sX-LDA run on SnAt2, sheet, two layers, turned 180°, At over At finished: E_vac − E_CBM = 4.17 eV
DFT-LDA run on BSe, two-dimensional structure, two layers, turned 180°, Se over Se finished: E_vac − E_CBM = 3.30 eV
mTASK run on Te2Se, two-dimensional structure, two layers, parallel, Te over Se (remark: doubtful) finished: E_vac − E_CBM = 4.97 eV
HSE12 run on PbAt2, two-dimensional structure, two layers, parallel, At over Pb finished: E_vac − E_CBM = 3.70 eV
HSE06 hybrid DFT run on CrSCl, sheet (remark: doubtful) finished: E_vac − E_CBM = 4.59 eV
PBEsol+D3(BJ) run on GaSe, sheet, two layers, turned 180°, Se over a deeper Se finished: E_vac − E_CBM = 3.87 eV